| formula | functional | shortest Ti-Ti distance [Å] |
|---|---|---|
| (10$\bar{1}$4)[1$\bar{2}$10] STGB in hcp Ti | r2SCAN meta-GGA | 2.53 |